crystal & space group & system & theory & remark & highest zone-center phonon frequency [cm⁻¹] \\
\hline
Nb2VRe & P2/m & +2% uniaxial strain along [010], other dimensions held & PBEsol & without LO-TO splitting & 278 \\
AlBN2 & P-6m2 & - & LDA & without LO-TO splitting & 1257 \\